[BEEF-vdW, on RPBE's structures] tetragonal Zr3Bi(110) slab in I-4: E_ads(H) from BEEF-vdW = -0.81 eV
[BEEF-vdW, on RPBE's structures] orthorhombic ZrIr(131) slab in Cmcm: E_ads(H) from BEEF-vdW = -0.73 eV
[BEEF-vdW, on RPBE's structures] CaNi4Ga8 in I4/mmm, (100) surface: E_ads(H) from BEEF-vdW = 0.03 eV, BEEF-vdW adsorption energy of CO = -0.82 eV, BEEF-vdW adsorption energy difference E_ads(H) − E_ads(CO) = 0.86 eV
[BEEF-vdW, on RPBE's structures] hexagonal Fe3Sn(10-10) slab: E_ads(H) from BEEF-vdW = -0.38 eV, E_ads(O) from BEEF-vdW = -0.32 eV, hydrogen adsorption energy minus oxygen adsorption energy with the BEEF-vdW functional = -0.06 eV
[BEEF-vdW, on RPBE's structures] Li2Pd3Pb3 in P63/mcm, (10-10) surface: E_ads(H) from BEEF-vdW = -0.15 eV, BEEF-vdW adsorption energy of CO = -0.69 eV, BEEF-vdW adsorption energy difference E_ads(H) − E_ads(CO) = 0.55 eV
[BEEF-vdW, on RPBE's structures] orthorhombic Y2Ni3In5(010) slab in Cmc2_1: E_ads(H) from BEEF-vdW = -0.27 eV, BEEF-vdW adsorption energy of CO = -1.40 eV, BEEF-vdW adsorption energy difference E_ads(H) − E_ads(CO) = 1.13 eV
[BEEF-vdW, on RPBE's structures] trigonal CsPd2Te3(0001) slab in P-3m1 (remark: relaxed again to a c axis 7% longer than its try's): E_ads(H) from BEEF-vdW = 0.71 eV, E_ads(S) from BEEF-vdW = 0.22 eV, hydrogen adsorption energy minus sulfur adsorption energy with the BEEF-vdW functional = 0.49 eV
[BEEF-vdW, on RPBE's structures] Ta3Ru5B2 in P4/mbm, (100) surface: E_ads(H) from BEEF-vdW = -0.81 eV